Computed values

formula	symmetry	system	method	remark	result
diamond (C)	-	substitutional Be, charge +1, 3 unpaired electrons, no free-carrier scattering, 1e20 defects/cm³	HSE06 (partly with r2SCAN force constants) + T-matrix and Boltzmann transport	the same calculation in r2SCAN missed its lab check on dopants that give free carriers; leaves out scattering by the defect's spin or reorientation; from a small supercell, whose images affect the defect strongly	average defect scattering rate of 4 THz phonons from the force-constant difference alone 0.24 ns⁻¹; average defect scattering rate of 6 THz phonons from the force-constant difference alone 1.3 ns⁻¹; average defect scattering rate of 8 THz phonons from the force-constant difference alone 4.4 ns⁻¹; average defect scattering rate of 12 THz phonons from the force-constant difference alone 64 ns⁻¹; average defect scattering rate of 16 THz phonons from the force-constant difference alone 140 ns⁻¹; average defect scattering rate of 24 THz phonons from the force-constant difference alone 110 ns⁻¹
dimerized Ge(100)-(2×1) with one terminal Ge-I bond per dimer atom	-	etch step (*Ge)2(*GeI)GeI + HI(g) → (*Ge)2GeI2 + *GeHI (HI breaking the Ge-Ge dimer bond), 1.28 nm² cell	r2SCAN+rVV10	not checked against measurements	adsorption energy ΔE_ads of the unreacted species (more negative = more strongly bound) -0.22 eV; energy of reaction (infinitely separated reactants to product) 1.14 eV
(Be, Ti) co-doped layered hexagonal AlN with 4.17% Be and 4.17% Ti on the cation sites, layers held flat	-	stress-free, one quasi-random Al44Be2Ti2N48 cell	r2SCAN+rVV10	not checked against measurements	a lattice parameter 3.281 Å; c-axis lattice parameter 4.155 Å
4H-SiC	-	defect pair of S at the C position and S at the C position, 4H polytype, charge 0, on the C site with 4 Si at 1.89 Å and the C site with 4 Si at 1.88 to 1.90 Å, atom: Si with 2 C at 1.81 Å, 2 S at 2.12 to 2.54 Å and 2 Si at 2.43 to 2.44 Å, 2.1 Å from the defect	r2SCAN	-	net Bader charge on Si in the ground state 1.91 e; Si Bader charge variation ΔQ with respect to the perfect lattice -0.82 e
bixbyite In2O3	Ia-3, No. 206	defect pair of Mo at the In position and an In vacancy, charge 0, on the In site with 6 O at 2.18 Å and the In site with 6 O at 2.13 to 2.23 Å	r2SCAN	such values missed their lab check	initial-state O 1s core-level binding energy shift relative to the pristine crystal for an atom 3.0 Å from the defect center (higher value of 2 inequivalent site types at that distance) 0.71 eV; O 1s EB(defective) − EB(pristine) in the initial-state picture for an atom 3.5 Å from the defect centre 0.73 eV; initial-state O 1s core-level binding-energy shift relative to the perfect crystal, averaged over 2 atoms 3.9 Å from the defect center -1.12 eV
GaN	-	defect pair of Al at the Ga position and a Ga vacancy, net spin 1 μB at charge -2 and 0 μB at charge -3	DD-r2SCAN	such values missed their lab check	vertical emission energy for radiative electron capture at charge state -2 0.52 eV; vertical excitation energy from the defect level to the CBM, initial charge state -3 1.80 eV; classical (Franck-Condon) emission energy for radiative hole capture at charge -3 1.89 eV; vertical hole photoionization energy of the defect in charge state -2 3.17 eV
gaseous Sn(Me-amd)2	-	name: bis(N,N'-dimethylacetamidinato)tin	ωB97M-V//ωB97X-D3(BJ)	-	E(cation, optimized) − E(cation, neutral geometry) -0.62 eV
ZnCl2(g) + (CH3)3CNH2(g) → Zn((CH3)3CNH)Cl(g) + HCl(g)	-	-	ωB97X-D3(BJ)	-	r(Zn–N) for the bond formed in the first product 1.80 Å; Mayer bond order (MBO) of the newly formed Zn–N bond in the first product 1.06; Hirshfeld stockholder charge on the first product's zinc atom 0.52 e; length of the new hydrogen–chlorine bond in the second reaction product 1.28 Å; Mayer bond order of the new H-Cl bond in the second product 0.99
adsorbate-free Ru(10-10) surface	-	ordered monolayer of the thiol C8H18S (R-SH → RS* + ½ H2, R = octyl), 3.49 molecules per nm², 2 per cell	optB88-vdW on rev-vdW-DF2 geometries	this kind of calculation missed its lab check; such changes were mostly too negative; noisy by about 0.05 eV	ΔΦ -0.89 eV
freestanding (010)-oriented HfO2 thin film 6 cation layers thick, cut from the ferroelectric orthorhombic Pca2_1 phase	-	polar axis c, with 2 × (O replaced by NH) on each face per 26 Å² cell	r2SCAN+rVV10	not checked against measurements	Δd_1,2/d_bulk (cation layers counted from the surface, average of both surfaces) -6.8 %; Δd_2,3/d_bulk (cation layers counted from the surface, average of both surfaces) -0.2 %; Δd_3,4/d_bulk (cation layers counted from the surface, average of both surfaces) -0.6 %
gaseous InH3(CO)	-	name: carbonyltrihydridoindium	G0W0@ωB97X-D3(BJ)//ωB97X-D3(BJ)	not checked against measurements	electron binding energy of occupied level 2, numbered downward from the highest with degenerate levels taken together 13.5 eV; electron binding energy of occupied level 3, numbered downward from the highest with degenerate levels taken together 16.2 eV; electron binding energy of occupied level 4, numbered downward from the highest with degenerate levels taken together 17.9 eV; electron binding energy of occupied level 5, numbered downward from the highest with degenerate levels taken together 20.7 eV; electron binding energy of occupied level 6, numbered downward from the highest with degenerate levels taken together 24.2 eV; electron binding energy of occupied level 7, numbered downward from the highest with degenerate levels taken together 36.9 eV
Pt atom occupying an Ti site in amorphous TiN	-	mean over sites	RPBE on r2SCAN geometries	not checked against measurements; a learned potential made the glass; only 1 site gave a value; sites were chosen for an easy hop of the host's atom	binding energy of the solute–V_Ti pair at neighbouring sites (positive = bound) 0.06 eV; activation energy offset from titanium self-diffusion by vacancy hopping (migration energy difference minus vacancy binding energy) -0.31 eV
Pd2Al3	P-3m1, No. 164	D513 structure, in shear on (11-20) along [0001], other stresses relaxed	RPBE	not checked against measurements; the indices depend on the axes' setting, which may be turned 180° about c from the usual one	shear strain (engineering) at peak stress 16.4 %
AlN	-	defect pair of Be at the Al position and Zn at the Al position, in its lowest form at each charge	HSE06	the spin is unsure; not checked against measurements	(0/-1) charge transition level above the VBM at -1.5% hydrostatic volume change 0.781 eV; (0/-1) charge transition level above the VBM at +1.5% hydrostatic volume change 0.868 eV; (0/-1) charge transition level above the VBM at -2% biaxial strain in the (001) plane 0.941 eV; (0/-1) charge transition level above the VBM at +2% biaxial strain in the (001) plane 0.676 eV; thermodynamic transition level (0/-1) relative to the valence band maximum, uniaxial stress along [100] giving -1% strain, energetically preferred orientation 0.851 eV; thermodynamic transition level (0/-1) relative to the valence band maximum, uniaxial stress along [100] giving +1% strain, energetically preferred orientation 0.797 eV
a-SiO2 with 2.1 OSiMe3/nm² and 2.1 OH/nm²	-	etch step (*O)3Si(OH) + HF(g) + NH3(g) → (*O)2SiF(OH) + *OH + NH3(g) (HF breaking the Si-O back bond, with NH3 as the proton's relay), at the Si that starts bonded to O at 1.60, O at 1.61, O at 1.62 and O at 1.65 Å, whose 1.61 Å bond breaks, 1.45 nm² cell	rev-vdW-DF2//r2SCAN+rVV10	r2SCAN+rVV10 missed its lab check on barriers; a lower path may exist; a proton is already shared or passed in the adsorbed state; one patch of a glass that a learned potential made; one site of one small amorphous model	activation energy from the adsorbed state 1.64 eV
surface reaction Hf(NH3)F(ads) → Hf(NH2)(HF)(ads) on HfN(100) with Hf/N termination	-	-	optB88-vdW//rev-vdW-DF2	the same calculation in rev-vdW-DF2 missed its lab check; probably too high; no saddle, and the path may rise further; a reactant or product has no intact minimum	E_max(proposed path) − E(adsorbed reactant) 2.41 eV
amorphous Ga-Zn-O with Ga:Zn = 1:2	-	O atom (bonded to 1 Ga and 3 Zn; 3.55 Å from the defect) at interstitial H (charge +1; as a hydroxyl; nearest metals Ga at 2.4 Å, Zn at 2.5 Å, Zn at 2.6 Å, Zn at 2.8 Å and Ga at 2.9 Å)	r2SCAN	such values missed their lab check; a learned potential made the glass; includes a lasting rearrangement of the glass	¹⁷O quadrupole coupling C_Q (eQV_zz/h) 2.67 MHz; asymmetry parameter η of the electric field gradient tensor 0.79
Al3Hf	I4/mmm, No. 139	freestanding 3.05 nm thick membrane with (112) surface orientation, made, D022 structure, 13 atomic layers, 300 K, current along [1-10]	RPBE on rescaled r2SCAN geometries	not checked against measurements	ballistic conductance per unit width 11.7 G₀/nm; Sharvin conductance per unit area 0.294 ×10¹⁵ S/m²; ballistic conductance per unit area relative to bulk 0.647; fraction of bulk conductivity at the same constant scattering time 0.389
reaction Cu(hfac)(cod)* → Cu(cyclo[CH2CH2CHCHCH2CHCHCH])(hfac)* + H* on Al-terminated θ-CuAl2(001) precovered with 21.9 Cu per nm²	-	1.83 nm² cell, cod: 1,5-cyclooctadiene, hfac: hexafluoroacetylacetonate	harmonic transition-state theory on r2SCAN+rVV10//rev-vdW-DF2	the same calculation in rev-vdW-DF2 missed its lab check on clean surfaces' barriers; the barrier may be far too high, as the path may not begin at the reactant's lowest pose; counts from the reactant's rearranged layer; the top may be too high, as its layer is in a higher form than the reactant's; the layer is metastable; may be too fast, as any rise to the separated fragments isn't counted	reactive sticking coefficient at 300 °C (log10) 0.0
amorphous In-Ga-Zn-O (In:Ga:Zn = 1:1:2)	-	O atom (bonded to 1 In and 3 Zn; 2.78 Å from the defect) at an O vacancy (charge 0; the missing O was bonded to 1 Ga and 2 Zn; nearest metals Zn at 1.6 Å, Ga at 1.6 Å, Zn at 2.1 Å, Zn at 3.3 Å and Ga at 3.3 Å)	r2SCAN	such values missed their lab check; a learned potential made the glass; includes a lasting rearrangement of the glass	¹⁷O quadrupole coupling C_Q (eQV_zz/h) -3.59 MHz; asymmetry parameter η of the electric field gradient tensor 0.82
reaction Ni(tmeda)Cl2* → Ni(CH3N(CH3)CH2CHN(CH3)CH3)Cl2* + H* on Ni(111)	-	tmeda: tetramethylethylenediamine	optB88-vdW//rev-vdW-DF2	the same calculation in rev-vdW-DF2 missed its lab check; the barrier may be far too high, as the path may not begin at the reactant's lowest pose; it probably has a faster way to split; only an estimate, as no saddle converged	barrier height from the adsorbed reactant to the transition state 1.62 eV; TS energy vs. gas-phase reactant -0.72 eV
bare iridium (111) substrate	-	band of the symmetric Si-C stretch of CH3 bonded to Si (one mode per cell) at the reacting site before the step SiMe3* → SiMe2* + Me* (earlier: SiMe3(NMe2) dissociates at its bond to NMe2), 1.0 nm² cell	PBEsol	such values missed their lab check in r2SCAN+rVV10	harm. freq. 606 cm⁻¹
rutile GeO2	P42/mnm	Tc on Ge's site, net spin 3 μB at charge 0 and 2 μB at charge -1	DD-r2SCAN	such values missed their lab check	emission linewidth at 0 K for hole capture by the -1 charge state 0.57 eV
clean (100) surface of MgO	-	surface Mg atom (bonded to 4 O, and to 2 F of the adsorbate; level with the adsorbate-free surface's top heavy atom) beside the adsorbed product of the step WF6 → WF5* + F*, coverage 0.71 per nm²	r2SCAN on r2SCAN+rVV10 geometries	the product may have lower forms	Mg Bader charge (ground state) 1.68 e; Mg Bader charge (core-hole state, incl. hole charge) 2.31 e
SiH3Cl* scission to SiH3* + Cl* over Ni-terminated δ-phase Ni2Si (100) (lattice axes b < a < c) carrying 2.9 preadsorbed PF3 per nm²	-	1.05 nm² cell	optB88-vdW//rev-vdW-DF2	the same calculation in rev-vdW-DF2 missed its lab check on clean surfaces' barriers; an adsorbed state may be short-lived; it may split as it lands; the barrier may be too high, as the path starts above the reactants' lowest state; the layer rearranges into a higher form than its reference, and a lower one may exist	barrier height from the adsorbed reactant to the transition state 0.66 eV
Al2SbAs	P-4m2	Bi on As's site, an ordered alloy	HSE06	-	nearest-neighbour distance dNN of Bi (neighbour: Al), charge 0 2.68 Å; Δr(Bi) from the lattice site, q = 0 0.00 Å
Al-doped rocksalt Zn0.67Mg0.33O with Al on 4.17% of cation sites and charge-compensating cation vacancies on 2.08%	-	stress-free, one quasi-random Zn29Mg16Al2O48 cell	r2SCAN+rVV10	not checked against measurements	a lattice parameter 4.223 Å
ZnS	F-43m, No. 216	substitutional Na on the Zn site at the (111) intrinsic stacking fault, charge -1	PBEsol on r2SCAN geometries	not checked against measurements	dopant segregation energy at the site closest to the fault plane, taken from the side of the polar fault with the lower dopant energy, negative values meaning segregation is favored -0.037 eV
amorphous InGaZnO4 of low density (4.75 g/cm³)	-	Zn atom (neighbours O at 1.90, 1.94, 2.01 and 2.04 Å; nearest metal In at 3.08 Å; 3.99 Å from the defect) at an O vacancy holding one H (charge 0; as H on metal; the missing O was bonded to 3 In; nearest metals In at 2.3 Å, In at 2.3 Å, In at 3.0 Å, Zn at 3.2 Å and Ga at 3.2 Å)	LAK on r2SCAN geometries	not checked against measurements; a learned potential made the glass; the isotropic part lacks core polarization; this form is never the stable one in HSE06	isotropic ⁶⁷Zn hyperfine coupling constant 2.7 MHz; ⁶⁷Zn hyperfine principal value (smallest in magnitude) 1.8 MHz; intermediate-magnitude ⁶⁷Zn A-tensor principal component 2.4 MHz; ⁶⁷Zn hyperfine tensor eigenvalue of greatest magnitude 4.0 MHz
amorphous In-Ga-Zn oxide (In:Ga:Zn = 2:1:1)	-	O atom (bonded to 2 Ga and 2 Zn; 3.63 Å from the defect) at interstitial H (charge +1; as a hydroxyl; nearest metals Ga at 2.4 Å, Ga at 2.6 Å, Ga at 2.8 Å, In at 3.1 Å and Zn at 3.1 Å)	r2SCAN	such values missed their lab check; a learned potential made the glass	¹⁷O quadrupole coupling C_Q (eQV_zz/h) -3.15 MHz; asymmetry parameter η of the electric field gradient tensor 0.59
the reaction C2H6* → C2H5* + H* on W(110)	-	-	harmonic transition-state theory on rev-vdW-DF2	this method missed its lab check on barriers	log10(kf/s⁻¹) at 200 °C 6.4; log10(kf/s⁻¹) at 300 °C 7.3; log10(kf/s⁻¹) at 400 °C 8.0; log10(k_rev/s⁻¹) at 300 °C, per site at unit coverages 1.4; reactive sticking coefficient at 300 °C (log10) -4.8
am-Ga2O3	-	O atom (bonded to 3 Ga; 3.87 Å from the defect) at interstitial H (charge +1; as a hydroxyl; nearest metals Ga at 2.4 Å, Ga at 2.7 Å, Ga at 3.1 Å, Ga at 3.3 Å and Ga at 3.3 Å)	r2SCAN	not checked against measurements; a learned potential made the glass; without the cell's charged background, about 0.2 eV higher per unit of positive charge; with the core hole its sign may differ	O 1s binding energy shift without final-state effects, relative to the O average in the defect-free film 0.92 eV; O 1s binding energy shift without final-state effects, relative to the same atom in the absence of the defect 0.24 eV